Compound, Case, Theory, Remark, Result
clean Co(0001) surface, "surface Co atom (bonded to 9 Co, and to C and O of the adsorbate; level with the adsorbate-free surface's top heavy atom; one of 3 alike) beside intact adsorbed Mo(CO)6, coverage 1.19 per nm²", r2SCAN on r2SCAN+rVV10 geometries, "at best metastable, as a reacted form is lower", ground-state QTAIM charge of Co 0.17 e; q_Bader(Co) with the core hole (hole charge included) 0.05 e; local spin moment m_s(Co) in the ground state 1.70 μB; m_spin at the Co site (core hole present) 0.44 μB
"bare CoSi2(111), ending in a Si-Co-Si trilayer", "surface Co atom (bonded to 7 Si, and to S of the adsorbate; 0.3 Å below the adsorbate-free surface's top heavy atom) beside intact adsorbed BuSH, coverage 0.91 per nm²", r2SCAN on r2SCAN+rVV10 geometries, -, ground-state QTAIM charge of Co -0.65 e; q_Bader(Co) with the core hole (hole charge included) -0.45 e